Simulation summary

- α-Al2O3 in #167, Al vacancy complexed with Mg on the Al site (V_Al–Mg_Al), lowest-energy configuration for each charge state: HSE06 hybrid DFT (remark: the pair may not be bound; the supercell may bias an open shell's anisotropy; a charge isn't stable at this strain; not checked against measurements) change in defect formation energy at +2% biaxial strain in the (001) plane for charge state -2, with the Fermi level at the VBM -739 meV